Within GGA-PBEsol, a (010) surface slab of iron(II) diphosphate (Fe2P2O7) (about 12 Å thick, with Co for the outermost Fe) is found to have a net moment of 0.67 μB/atom.
Within r²SCAN, V2Au3 (P4/nmm, No. 129) (remark: doubtful) is found to have a lowest optical phonon at the zone centre (negative if imaginary) of 49.87 cm⁻¹.
Within optB88-vdW, the (10-10) surface of Ta2NbC3 (P-3m1, No. 164) (10.9 Å film) is found to have a density of states within about 0.2 eV of the Fermi level of 0.416 states/eV per atom.
A (010) surface slab of RuIrCo3 (about 7 Å thick (on the ordered crystal's own axes), with Ni for the outermost Co) was studied in GGA-PBEsol, where its work function equals 5.14 eV.
A neutral scandium vacancy (V_Sc) (13-fold site) in MgSc3Au2 (P4/mmm, No. 123) (54-atom cell) was studied in HSE, where its density of states within about 0.4 eV of the Fermi level equals 0.539 states/eV per atom.
Within HSE12, Ru4NiAl2Ge3 (Cm, No. 8) (remark: doubtful: it includes the strain energy of another functional's geometry) is found to have an energy of mixing from Ru4NiGe5 and Ru4NiAl5 in the C2/m structure of -74.67 meV/atom.
A neutral Se vacancy (next to 2 Sb and 1 Sc) in a sheet of ScSbSe2Te (30-atom cell) was studied in r²SCAN (remark: doubtful), where its electron affinity equals 4.18 eV.
Os7Ru2As6 (R3, No. 146) was studied in r²SCAN, where its density of states within about 0.4 eV of the Fermi level equals 0.670 states/eV per atom and its energy of mixing from Ru3As2 and Os3As2 in the P-3m1 structure equals 0.934 meV/atom.
NiPd3Ti4 (Cm, No. 8) was studied in GGA-PBEsol, where its density equals 8.102 g/cm³, its mean distance to the nearest neighbour equals 2.608 Å, its lattice constant a equals 5.457 Å, its lattice constant b equals 8.919 Å, its lattice constant c equals 5.371 Å and its β of the conventional cell equals 116.8 °.
An aluminum-on-platinum substitution (Al_Pt) (site 1 of 4) in RuPt9Pd2 (P4/mmm, No. 123) (1 in 18) was studied in r²SCAN, where its density of states within about 0.4 eV of the Fermi level equals 1.186 states/eV per atom.
Within r²SCAN, the (110) surface of MoPt4 (I4/mmm, No. 139) (3.9 Å film) is found to have a density of states within about 0.2 eV of the Fermi level of 1.337 states/eV per atom.
Within r²SCAN, the (10-10) surface of Ru5Ni (R32) (6.6 Å film) is found to have a mean distance to the nearest neighbour of 2.515 Å, a distance between the film's outermost nuclei of 5.156 Å and a shortest distance between two atoms of 2.461 Å.
Within r2SCAN+D3(BJ), a carbon-on-oxygen substitution (C_O) (4-fold site) in tetragonal strontium titanium trioxide (I4/mcm, No. 140) (1 in 24) is found to have a net spin moment of the cell of 2 μB and a largest spin moment on one atom of 1.073 μB.
A scandium-on-calcium substitution (Sc_Ca) in a sheet of CaS2O6 (1 in 4) was studied in r²SCAN, where its ionization energy equals 2.97 eV.
A neutral tungsten vacancy (V_W) (next to 2 Se, 4 Te and 2 W) in a sheet of W2SeTe3 (36-atom cell, from the pure elements) was studied in r2SCAN+rVV10, where its defect formation energy equals 2.17 eV.
A neutral Pd-on-Y antisite in Y2Pd6B (Fm-3m) (36-atom cell) was studied in GGA-PBEsol, where its density of states within about 0.4 eV of the Fermi level equals 0.399 states/eV per atom.